Computed values

[r2SCAN+rVV10] Rb4 S3 Se1 (P31m, No. 157): bulk modulus = 19 GPa
[DFT-r2SCAN] Pd4 Sc3 Sn1 (Im-3m, No. 229): bulk modulus = 127 GPa